Simulation summary

ωB97X-D3(BJ) gives gaseous AsH(OiPr)2 (name: diisopropoxyarsine) a central atom–ligand distance d(As–H) of 1.532 Å, a min. As-O distance (centre to ligand) of 1.773 Å, a longest As–O distance from the central atom to a ligand of 1.783 Å, a smallest hydrogen–arsenic–oxygen angle of 91 deg, a max. bond angle H-As-O of 97 deg and a θ(O–As–O) of 102 deg.